Simulation summary

Al2CuIr2CrTi2 in P-4m2, tetragonal / r2SCAN meta-GGA (remark: metallic, and in good metals electrons carry most of the heat) / bulk over shear modulus: 2.10 / longitudinal sound speed: 5.61 km/s / transverse sound speed: 3.03 km/s / mean sound speed: 3.38 km/s / Debye temperature: 418 K / minimum lattice thermal conductivity: 1.1 W/(m K)
Ga6NbZr in P4/mmm, tetragonal / r2SCAN meta-GGA / mean Bader basin volume (Zr): 14.7 Å³ / mean Bader basin volume (Nb): 16.1 Å³ / mean Bader basin volume (Ga): 16.7 Å³
Ga4Co3 in R-3m, rhombohedral / r2SCAN meta-GGA / plasma frequency: 3.19 eV / rms Fermi velocity: 2.83 ×10⁵ m/s / resistivity times mean free path: 15.6 ×10⁻¹⁶ Ω m² / lowest plasma frequency: 2.65 eV / highest plasma frequency: 3.42 eV / resistivity times mean free path along best axis: 13.5 ×10⁻¹⁶ Ω m²
CuSiAsS in R3m, rhombohedral / r²SCAN with spin–orbit coupling / valence spin splitting: 3 meV / valence spin splitting coefficient α: 0.17 eV Å / conduction spin splitting: 1 meV / conduction spin splitting coefficient α: 0.19 eV Å